Simulation summary

| compound | symmetry | system | method | remark | result |
|---|---|---|---|---|---|
| GaAl2N2P | P1 | neutral Al vacancy (site 2 of 4), 24-site supercell | HISS | doubtful | net μ_spin per cell 0.000 μB; largest atomic spin magnetic moment 0.354 μB |
| BaLaZnNbO6 | P1 | F substituting for O (site 3 of 6), 1/24 substitution | HSE06 | - | net μ_spin per cell 1 μB; largest atomic spin magnetic moment 0.508 μB |
| CuNb2O6 | P-1 | Au substituting for Cu, 1/4 substitution | TM | not the ground state | net μ_spin per cell 2 μB; largest atomic spin magnetic moment 0.624 μB |
| Ba2AuInO4 | P4/mmm | Cd substituting for In, 1/4 substitution | r²SCAN | doubtful: the moment doesn't fit the electron count, so bands are partly filled on this k-mesh | net μ_spin per cell 0.778 μB; largest atomic spin magnetic moment 0.074 μB |
| Sr4HfCoO8 | Cmmm | neutral O interstitial, 28-atom cell | r²SCAN | - | net μ_spin per cell 2 μB; largest atomic spin magnetic moment 0.848 μB |
| MnSbS2Cl | Pnma | Se substituting for S (5-fold site), 1/16 substitution | r²SCAN+rVV10 | not the ground state | net μ_spin per cell 40 μB; largest atomic spin magnetic moment 4.495 μB |
| LuVO4 | C2/c | Ga substituting for V, 1 in 4 | PBEsol+SOC | - | net μ_spin per cell 1.995 μB; largest atomic spin magnetic moment 0.497 μB; magnitude of the largest atomic orbital magnetic moment 0.010 μB |
| delafossite CuGaO2 | - | Hg substituting for Ga, doped with 25% mercury | LDA+U | doubtful | net μ_spin per cell 0.167 μB; largest atomic spin magnetic moment 0.030 μB |
| LiMnPO4 | Cmcm | Fe substituting for Mn, 1/4 substitution | PBEsol | not the ground state | net μ_spin per cell 19 μB; largest atomic spin magnetic moment 4.260 μB |
| Ba2La2Co4O11 | Pmmm | neutral Ba vacancy, 38-atom cell | HSEsol | - | net μ_spin per cell 18 μB; largest atomic spin magnetic moment 2.492 μB |
| In3NP2 | I-4m2 | Fe substituting for In (next to 2 N and 2 P), 1/15 substitution | TM | - | net μ_spin per cell 2.926 μB; largest atomic spin magnetic moment 2.803 μB |
| Cd4MnSe4Te | I-4 | P substituting for Te, 1 in 4 | PBEsol | - | net μ_spin per cell 19 μB; largest atomic spin magnetic moment 4.113 μB |
| chalcopyrite CuInTe2 | - | W substituting for In, doped with 10% tungsten | PBEsol | - | net μ_spin per cell 1 μB; largest atomic spin magnetic moment 0.613 μB |
| double perovskite Ba2MgUO6 | - | H substituting for O, 1/18 substitution | vdW-DF2 | - | net μ_spin per cell 1 μB; largest atomic spin magnetic moment 0.563 μB |
| BaRh2F12 | P-1 | neutral F vacancy (site 5 of 6), 30-atom cell | rVV10 | - | net μ_spin per cell 7 μB; largest atomic spin magnetic moment 0.957 μB |
| CsVMo2O8 | P-3 | W substituting for Mo, 1/6 substitution | HSE06 | - | net μ_spin per cell 6 μB; largest atomic spin magnetic moment 1.799 μB |